- (110) pyrochlore cadmium pyroantimonate surface, against: water: band alignment (HSE06, as a correction to r2SCAN) margin for making hydrogen at pH 7 by HSE06 -1.49 eV, margin for making oxygen at pH 7 by HSE06 2.47 eV, limiting margin for splitting neutral water by HSE06 -1.49 eV